Simulation summary

r2SCAN+U gives AgCu3MnTeO6 (space group #5) a heat of formation of -0.98 eV atom⁻¹. r2SCAN meta-GGA gives SrAg2S2 (space group #141) a heat of formation of -1.06 eV atom⁻¹. DFT (PBEsol) gives SmCr2Si2 (space group #139) a heat of formation of -0.47 eV atom⁻¹. r2SCAN meta-GGA predicts that Fe2Pd4SeS3 (space group Cm) has a heat of formation of -0.30 eV atom⁻¹. r2SCAN meta-GGA gives Sr3SnOSe4 (space group #29) a heat of formation of -1.95 eV atom⁻¹. r2SCAN meta-GGA gives MnHf2TaN5 (space group #36) a heat of formation of -1.39 eV atom⁻¹. r2SCAN meta-GGA gives Mn2FeSn (space group P4/mmm) a heat of formation of 0.01 eV atom⁻¹. r2SCAN+U+rVV10 gives FeScSb2O6 (space group #71) a heat of formation of -1.95 eV atom⁻¹. r2SCAN meta-GGA gives Ga2Ge (space group #53) (treated as non-magnetic) a heat of formation of 0.05 eV atom⁻¹. r2SCAN meta-GGA gives CoIrP (space group Pnma) a heat of formation of -0.33 eV atom⁻¹. r2SCAN+rVV10 gives TaNbSb2 (space group C2/m) a heat of formation of -0.28 eV atom⁻¹. r2SCAN meta-GGA gives Nb12Mn3Ru (space group #221) a heat of formation of -0.01 eV atom⁻¹. r2SCAN+rVV10 predicts that MgMnTe2 (space group #156) has a heat of formation of -0.72 eV atom⁻¹. r2SCAN+U gives BeMnF6 (space group #9) a heat of formation of -2.83 eV atom⁻¹. r2SCAN+rVV10 gives Sb2SiS6 (space group #163) a heat of formation of -0.32 eV atom⁻¹. r2SCAN meta-GGA predicts that Zr3Be3Si2B (space group Fdd2) has a heat of formation of -0.72 eV atom⁻¹. r2SCAN meta-GGA gives Au2HfO5 (space group P1) a heat of formation of -1.48 eV atom⁻¹. r2SCAN+rVV10 predicts that Ni2·H2O (space group #35) has a heat of formation of -0.59 eV atom⁻¹. r2SCAN meta-GGA predicts that BaTiP2 (space group #15) has a heat of formation of -1.10 eV atom⁻¹. r2SCAN meta-GGA predicts that CrNiSi (space group #62) has a heat of formation of -0.42 eV atom⁻¹. r2SCAN+rVV10 predicts that Ag2HfGeO5 (space group #33) has a heat of formation of -1.93 eV atom⁻¹. r2SCAN meta-GGA gives V2GaSn (space group #140) a heat of formation of -0.05 eV atom⁻¹. r2SCAN+U gives MgZn4Fe2O8 (space group #160) a heat of formation of -1.78 eV atom⁻¹. r2SCAN meta-GGA gives BaMoO3 (space group #166) a heat of formation of -2.62 eV atom⁻¹. In the lab, BaMoO3 (Pm-3m) shows a formation enthalpy of -1234 kJ/mol. r2SCAN meta-GGA predicts that Mg4VO5 (space group #166) has a heat of formation of -2.76 eV atom⁻¹. r2SCAN+U gives Gd2Mo2O7 (space group #88) a heat of formation of -2.91 eV atom⁻¹. HSE06 hybrid DFT predicts that Mn2SiO6 (space group #60) has a heat of formation of -1.96 eV atom⁻¹. r2SCAN meta-GGA predicts that InGeSi (space group C2/m) has a heat of formation of 0.02 eV atom⁻¹. r2SCAN+U predicts that Mg2Ni2AlRuO8 (space group #35) has a heat of formation of -2.08 eV atom⁻¹. r2SCAN meta-GGA predicts that Co4Ni8Zn3Ga (space group P4/mmm) has a heat of formation of -0.08 eV atom⁻¹. r2SCAN+rVV10 gives LiZnIn3Bi4 (space group #215) a heat of formation of -0.12 eV atom⁻¹. r2SCAN+U gives Sr6Ti9ReO26 (space group #164) a heat of formation of -3.26 eV atom⁻¹.